SevenNet-l3i5 (machine-learned potential) gives a rhombohedral CaLaAsSe(11-20) slab [#160] (10.7 Å film) a surface energy γ of 0.89 J/m2.
HSE06 predicts that monoclinic ordered Sc0.25In0.25Ga0.5N [#12] has a calculated band gap Eg of 2.70 eV.
r²SCAN gives the (100) surface of Rh2Pt [Pnma] (10.8 Å film) a work function Φ of 4.69 eV.
LDA predicts that monoclinic MnTa2S6 [#12] has a density of states within about 0.2 eV of the Fermi energy of 0.305 states/eV per atom, a spin polarization near EF of -64.33 % and a largest local spin magnetic moment μ_spin of 1.433 Bohr magnetons.
MS0 gives a Va_Pd^{0} center (12-fold site) in tetragonal Pd3Ge [#140] (32-atom cell, Ge-rich) (remark: doubtful: it includes the strain energy of another functional's geometry) a formation enthalpy of 0.90 eV.
r²SCAN gives the (010) surface of Sr3Mg2Au3Sn [Amm2] (13.5 Å film) a ⟨dNN⟩ of 2.948 Å, a slab thickness between the outermost nuclei of 12.31 Å and a closest atom–atom distance of 2.766 Å.
r²SCAN predicts that a tetragonal W2IrPt(110) slab [#123] (7.7 Å film) has a calculated band gap Eg of 0.00 eV.
PBEsol gives a Na_Sn center in A15 Mo3Sn (1 in 8) a substitutional energy of 3.32 eV.
vdW-DF-cx predicts that Al3Ga2N3As2 [C2] (remark: doubtful: it includes the strain energy of another functional's geometry) has a formation energy of -0.69 eV atom⁻¹.
LDA gives an orthorhombic InGa2As2Sb(100) slab [#44] (8.4 Å film) a VBM depth below vacuum of 4.84 eV.
optB88-vdW predicts that orthorhombic TiWCoPt [#47] has a density of states within about 0.4 eV of the Fermi energy of 0.891 states/eV per atom.
HISS gives a Va_Pt^{0} center (site 1 of 4) in tetragonal Hf2Pt9Ga [#123] (24-atom cell) a density of states within about 0.4 eV of the Fermi energy of 0.269 states/eV per atom.
optPBE-vdW predicts that a (101) slab of MgZr2Au3 (about 12 Å thick ({301} on the underlying tetragonal axes), with Cu for the outermost Au) has a density of states within about 0.2 eV of the Fermi energy of 0.795 states/eV per atom.
r²SCAN predicts that the (110) surface of TaW2Mo [F-43m] (4.5 Å film) (remark: doubtful) has a density of states within about 0.2 eV of the Fermi energy of 0.785 states/eV per atom.
HISS+SOC predicts that tetragonal ZrTiZnGa [#119] has a calculated band gap Eg of 0.00 eV.
r²SCAN gives a (10-10) slab of Zr6AlAs2 (about 13 Å thick (on the ordered crystal's own axes)) a density of states within about 0.2 eV of the Fermi energy of 0.924 states/eV per atom.
PBEsol predicts that tetragonal TiNbRuAl5 [#123] has a volume per atom of 15.1 Å³/atom.
PBEsol gives a tetragonal LaZrSi(100) slab [#129] (4.3 Å film) a density of states within about 0.2 eV of the Fermi energy of 1.539 states/eV per atom.
LDA predicts that Pb substituting for Al in TiCo2Al2 [I4/mmm] (1 in 10) has a density of states within about 0.4 eV of the Fermi energy of 0.997 states/eV per atom, a spin polarization near EF of -29.13 %, a total magnetic moment per cell of 11.99 Bohr magnetons and a largest local spin magnetic moment μ_spin of 1.195 Bohr magnetons.
HSE03 gives a Pt_Rh center in tetragonal Ca2RhNiGe2 [#115] (1 in 4) a density of states within about 0.4 eV of the Fermi energy of 0.646 states/eV per atom.
r²SCAN gives a Mo_Pd center in CsCl-type PdIn (1 in 16) a density of states within about 0.4 eV of the Fermi energy of 0.329 states/eV per atom.
vdW-DF-cx predicts that monoclinic ordered AlP0.8Sb0.2 [#8] has a calculated band gap Eg of 0.64 eV.
HSEsol predicts that tetragonal Ag2HgGeTe4 [#82] has a calculated widest band gap in the vicinity of the Fermi level of 0.437 eV and a calculated occupied-unoccupied gap of 0.437 eV.
HSE06 gives an orthorhombic CrB(100) slab (5.8 Å film) a work function Φ of 4.33 eV. When CrB (Cmcm) is measured, the work function is 3.03 eV (298 K).
HSE06 predicts that orthorhombic Cs2MgSi [#63] has an arithmetic mean of the Voigt and Reuss shear moduli of 5.16 GPa, a Young's modulus (Voigt–Reuss–Hill average) of 13.61 GPa, a ν_VRH of 0.318, a polycrystalline longitudinal elastic wave velocity vl of 2.494 km s⁻¹, an isotropic aggregate VS of 1.289 km s⁻¹ and a Debye temperature derived from elastic moduli of 123.1 K.
PBEsol predicts that a Mo_Ti center in hexagonal Zr3Ti3Ge2P [#189] (1 in 9) has a density of states within about 0.4 eV of the Fermi energy of 0.602 states/eV per atom.
LDA predicts that the (010) surface of AgOF [C2/m] (4.8 Å film) (remark: doubtful: it includes the strain energy of another functional's geometry) has a surface energy γ of 0.29 J/m2.
r2SCAN+D3(BJ) predicts that cubic Zr6BiSb [#200] has a density of states within about 0.4 eV of the Fermi energy of 1.232 states/eV per atom.
PBEsol predicts that monoclinic CaSnHgO2Cl2 [#8] has a volume per atom of 19.8 Å³/atom.
r²SCAN predicts that cubic ordered CuI0.75Cl0.25 [#215] has a volume per atom of 25.2 Å³/atom.
PBEsol predicts that a Cd_Zn center (site 1 of 4) in tetragonal Ir2AgZn9 [#123] (1 in 36) has a substitutional energy of 0.23 eV.
HSE06 gives tetragonal ordered YSc1.5In1.5N4 [#115] a calculated widest band gap in the vicinity of the Fermi level of 1.235 eV and a calculated occupied-unoccupied gap of 1.235 eV.